Q: What does HSE06 on r2SCAN geometries give for a Ga atom (neighbours O at 1.84, 1.87, 1.91, 2.05 and 2.08 Å; nearest metal Ga at 2.97 Å; 3.73 Å from the defect) at an O vacancy (charge +1; the missing O was bonded to 3 Ga; nearest metals Ga at 1.7 Å, Ga at 1.7 Å, Ga at 1.8 Å, Ga at 3.7 Å and Ga at 3.7 Å) in amorphous Ga2O3 (remark: a learned potential made the glass; this form is never the stable one in HSE06)?
A: The s contribution to the local spin moment in the PAW sphere is 0.002 electrons, the α minus β p-electron population in the atom's PAW sphere is 0.004 electrons and the d-orbital spin population in the atom's PAW sphere is 0.002 electrons.

Task: estimate the DFT (r2SCAN) result for an O atom (neighbours Zn at 1.93 Å (which has 3 O), In at 2.18 Å (5 O), In at 2.22 Å (5 O), In at 2.24 Å (5 O); 2.61 Å from the defect) at an O vacancy (charge +1; the missing O was bonded to 2 In and 2 Zn; nearest metals Zn at 2.0 Å, Zn at 2.0 Å, In at 2.5 Å, In at 2.7 Å and Zn at 2.8 Å) in amorphous In-Ga-Zn oxide (In:Ga:Zn = 5:1:3) (remark: a learned potential made the glass; it may ionize in a larger cell; this form is never the stable one in HSE06).
Answer: s contribution to the local spin moment in the PAW sphere 0.005 electrons and α minus β p-electron population in the atom's PAW sphere 0.034 electrons

Task: estimate the LAK on r2SCAN geometries result for an H atom (neighbours Zn at 1.64 Å (which has 3 O), Zn at 1.78 Å (4 O); nearest O at 2.50 and 2.72 Å) at an O vacancy holding one H (charge 0; as H on metal; the missing O was bonded to 1 Ga and 2 Zn; nearest metals Ga at 1.8 Å, Zn at 1.9 Å, Zn at 2.1 Å, Zn at 2.8 Å and Zn at 3.8 Å) in amorphous InGaZnO4 of low density (5.24 g/cm³) (remark: a learned potential made the glass; it may ionize in a larger cell; this form is never the stable one in HSE06).
Answer: s contribution to the local spin moment in the PAW sphere 0.025 electrons

Q: What does HSE06 on r2SCAN geometries give for an O atom (neighbours Ga at 1.86 Å (which has 3 O), Ga at 1.89 Å (4 O), In at 2.24 Å (5 O); 3.12 Å from the defect) at an O vacancy (charge +1; the missing O was bonded to 1 In, 1 Ga and 1 Zn; nearest metals Ga at 1.7 Å, Zn at 2.0 Å, In at 2.5 Å, Ga at 3.1 Å and In at 3.5 Å) in amorphous In-Ga-Zn oxide (In:Ga:Zn = 1:3:2) (remark: a learned potential made the glass; this form is never the stable one in HSE06)?
A: The s contribution to the local spin moment in the PAW sphere is 0.006 electrons and the α minus β p-electron population in the atom's PAW sphere is 0.070 electrons.

Q: What does LAK on r2SCAN geometries give for a Ga atom (neighbours O at 1.83, 1.86 and 1.87 Å; nearest metal Zn at 2.91 Å; 1.9 Å from the defect) with the most spin in its sphere at an O vacancy (charge +1; the missing O was bonded to 2 Ga and 1 Zn; nearest metals Zn at 1.8 Å, Ga at 1.9 Å, Ga at 2.3 Å, Ga at 2.9 Å and Ga at 3.6 Å) in amorphous In-Ga-Zn oxide (In:Ga:Zn = 1:2:1) (remark: a learned potential made the glass; this form is never the stable one in HSE06)?
A: The s contribution to the local spin moment in the PAW sphere is 0.102 electrons, the α minus β p-electron population in the atom's PAW sphere is 0.105 electrons and the d-orbital spin population in the atom's PAW sphere is 0.006 electrons.

Q: What does DFT (r2SCAN) give for a Ga atom (neighbours O at 1.80, 1.80 and 1.86 Å; nearest metal Ga at 3.04 Å; 1.74 Å from the defect) at an O vacancy (charge +1; the missing O was bonded to 2 In and 1 Ga; nearest metals Ga at 1.7 Å, In at 2.0 Å, In at 2.1 Å, In at 3.1 Å and Ga at 3.2 Å) in amorphous In-Ga-Zn-O (In:Ga:Zn = 4:2:3) (remark: a learned potential made the glass; this form is never the stable one in HSE06)?
A: The s contribution to the local spin moment in the PAW sphere is 0.030 electrons, the α minus β p-electron population in the atom's PAW sphere is 0.043 electrons and the d-orbital spin population in the atom's PAW sphere is 0.009 electrons.

Task: estimate the LAK on r2SCAN geometries result for an In atom (neighbours O at 2.03, 2.06, 2.13 and 2.14 Å; nearest metal Zn at 3.12 Å; 2.73 Å from the defect) at an O vacancy (charge +1; the missing O was bonded to 3 In and 1 Zn; nearest metals Zn at 1.9 Å, In at 2.1 Å, In at 2.4 Å, In at 2.7 Å and Zn at 3.6 Å) in amorphous In-Ga-Zn-O (In:Ga:Zn = 1:1:2) (remark: a learned potential made the glass; it may ionize in a larger cell; this form is never the stable one in HSE06).
Answer: s contribution to the local spin moment in the PAW sphere 0.004 electrons, α minus β p-electron population in the atom's PAW sphere -0.002 electrons and d-orbital spin population in the atom's PAW sphere 0.001 electrons

Q: What does DFT (r2SCAN) give for an O atom (neighbours In at 2.04 Å (which has 5 O), In at 2.07 Å (3 O), In at 2.13 Å (5 O); 2.86 Å from the defect) at an O vacancy (charge +1; the missing O was bonded to 1 In and 2 Zn; nearest metals In at 1.7 Å, Zn at 2.1 Å, Zn at 2.7 Å, In at 3.6 Å and In at 3.6 Å) in amorphous In-Zn oxide (In:Zn = 5:1) (remark: a learned potential made the glass; this form is never the stable one in HSE06)?
A: The s contribution to the local spin moment in the PAW sphere is 0.005 electrons and the α minus β p-electron population in the atom's PAW sphere is 0.051 electrons.

Task: estimate the HSE06 on r2SCAN geometries result for an In atom (neighbours O at 2.03, 2.08, 2.09 and 2.11 Å; nearest metal Zn at 2.98 Å; 2.65 Å from the defect) at interstitial H (charge 0; as H on metal; nearest metals Zn at 1.7 Å, Zn at 1.9 Å, In at 2.1 Å, In at 2.7 Å and Zn at 3.1 Å) in amorphous In-Zn oxide (In:Zn = 1:3) (remark: a learned potential made the glass; the structure isn't a minimum in HSE06; this form is never the stable one in HSE06).
Answer: s contribution to the local spin moment in the PAW sphere -0.002 electrons, α minus β p-electron population in the atom's PAW sphere -0.003 electrons and d-orbital spin population in the atom's PAW sphere -0.001 electrons

Q: What does DFT (r2SCAN) give for a Zn atom (neighbours O at 1.96, 1.98, 1.98, 2.02 and 2.36 Å; nearest metal Ga at 3.07 Å; 2.06 Å from the defect) at an O vacancy holding one H (charge 0; as H on metal; the missing O was bonded to 2 Ga and 1 Zn; nearest metals Ga at 1.6 Å, Ga at 1.8 Å, Zn at 2.1 Å, Ga at 3.2 Å and Ga at 3.3 Å) in amorphous Ga-Zn-O with Ga:Zn = 2:1 (remark: a learned potential made the glass; this form is never the stable one in HSE06)?
A: The s contribution to the local spin moment in the PAW sphere is -0.001 electrons, the α minus β p-electron population in the atom's PAW sphere is -0.001 electrons and the d-orbital spin population in the atom's PAW sphere is 0.001 electrons.

Task: estimate the DFT (r2SCAN) result for a Zn atom (neighbours O at 1.93, 1.95, 2.01 and 2.19 Å; nearest metal Zn at 2.70 Å; 2.62 Å from the defect) at interstitial H (charge 0; as H on metal; nearest metals Zn at 1.8 Å, Zn at 2.0 Å, In at 2.4 Å, Zn at 2.6 Å and In at 3.0 Å) in amorphous In-Ga-Zn-O (In:Ga:Zn = 1:1:4) (remark: a learned potential made the glass; the structure isn't a minimum in HSE06; this form is never the stable one in HSE06).
Answer: s contribution to the local spin moment in the PAW sphere -0.003 electrons, α minus β p-electron population in the atom's PAW sphere -0.003 electrons and d-orbital spin population in the atom's PAW sphere 0.002 electrons

Task: estimate the HSE06 on r2SCAN geometries result for an O atom (neighbours Ga at 1.80 Å (which has 3 O), Ga at 2.01 Å (5 O), In at 2.11 Å (6 O); 2.75 Å from the defect) at an O vacancy (charge +1; the missing O was bonded to 2 In and 1 Ga; nearest metals Ga at 1.8 Å, In at 2.1 Å, In at 2.4 Å, In at 2.8 Å and Ga at 3.4 Å) in amorphous In-Ga-Zn oxide (In:Ga:Zn = 2:1:1) (remark: a learned potential made the glass; this form is never the stable one in HSE06).
Answer: s contribution to the local spin moment in the PAW sphere 0.004 electrons and α minus β p-electron population in the atom's PAW sphere 0.065 electrons